Compound & Symmetry & Case & Method & Remark & Result \\
\hline
B₃SbAs₂ & Imm2 & - & PBE0@PBE & - & theoretical smallest direct gap 2.696 eV \\
CsCl-type rubidium bromide & Pm3̄m & ε_[110] = +0.75%, uniaxial & GGA-PBE & - & electron effective mass 0.33 electron masses \\
antiperovskite Co₃SnC & - & +2.4% equibiaxial strain in (001) & GGA-PBE & - & magnetic moment 0.39 μB per atom \\
hcp Pd & P63/mmc & -1% biaxial strain in the (10-10) plane & GGA-PBE & - & density of states within about 0.2 eV of the Fermi level 2.449 states/eV per atom; energy relative to the unstrained cell 1.887 meV/atom; mean in-plane stress, positive in tension -1.790 GPa \\
TiGeSi & F222 & ε_[001] = +1.5%, uniaxial & GGA-PBE & - & density of states within about 0.2 eV of the Fermi level 0.391 states/eV per atom; uniaxial stress, positive in tension 4.759 GPa \\
LiMoP2O8 & P21/c & -3% uniaxial strain along [100] & DFT-LDA & - & magnetic moment 0.08 μB per atom \\
LuCoNiO₄ & R3m & - & GGA-PBE & - & magnetic moment 0.54 μB per atom \\
TaWSi₄ & Cmmm & - & GGA-PBEsol & - & formation energy -0.47 eV per atom \\
AsGa2Al3N6 & Cm & - & MACE-MPA-0 (machine-learned potential) & - & volume 11.8 Å³ per atom \\
In₂SeS & R3m & ε_[0001] = +1.5%, uniaxial & HSE06@PBE & - & theoretical band gap 1.23 eV \\
TaNbN & P4/nmm & - & SevenNet-0 (machine-learned potential) & without LO-TO splitting & highest zone-center phonon 430 cm⁻¹ \\
Mg₂Cd₃SeTe₄ & Cm & +3% [010] uniaxial strain, lateral dimensions fixed & PET-OMat-S (machine-learned potential) & - & energy relative to the unstrained cell 5.379 meV/atom; uniaxial stress, positive in tension 1.669 GPa \\